Formula, Symmetry, Case, Functional, Result
HfZrTi2N4, Pmmm, "+1.6% biaxial strain parallel to (010), zero out-of-plane strain", DFT-PBEsol, frequency of the lowest Γ-point optical mode (negative values denote imaginary frequencies) 80.51 cm-1
Ru2SnSeS2, Pc, -, DFT-PBE, ΔHf -0.35 eV/atom